compound; case; functional; remark; result
amorphous SiO₂ film surface with an areal OH density of 4.1/nm²; "reaction O-H* + Ru(EtCp)(NC4H4) → O-Ru(EtCp)* + pyrrole (Ru(EtCp)(NC4H4) = (ethylcyclopentadienyl)(pyrrolyl)ruthenium) at a full inhibitor layer of bis(dimethylamino)dimethylsilane (bound by SiMe2(NMe2)2 + H* → SiC4H12N* + C2H7N; 2.1 per nm²), 1.45 nm² cell"; HSE06-D3(BJ)//r²SCAN+rVV10; "not checked against measurements; one patch of a glass that a learned potential made; the slab has a lower form"; "reaction energy (from the separated reactants to the adsorbed products) 0.59 eV; reaction energy (from the separated reactants to the separated products) 1.28 eV"
the reaction Mo(CH2CHCH2)(CO)2* → Mo(CO)2* + CH2CHCH2* on Mo(110); -; RPBE//rev-vdW-DF2; this method puts whole depositions too far uphill; reaction energy (each species adsorbed separately) -0.19 eV
bare Ru(0001); "reaction HfI4 → HfI3* + I* at a full inhibitor layer of trimethoxy(propyl)silane (bound by Si(nPr)(OMe)3 → SiC6H15O3* + ½ H2; 1.9 per nm²), less one molecule per cell,, 1.57 nm² cell"; r²SCAN+rVV10; not checked against measurements; reaction energy (from the separated reactants to the adsorbed products) -5.09 eV
(2×1)-reconstructed Si(100) carrying one Cl on every dimer atom; "etch step (*Ge)2SiCl2 → the surface without it + SiCl2(g) (SiCl2 leaving; once the site has reacted with 1 Cl2; Ge in place of two of the site's Si neighbours), 1.18 nm² cell"; HSE06-D3(BJ)//r²SCAN+rVV10; "r2SCAN+rVV10 missed its lab check on desorption; includes the strain of a crowded layer"; "reaction energy (to the separated products) 1.46 eV; desorption energy of the gaseous product 0.43 eV"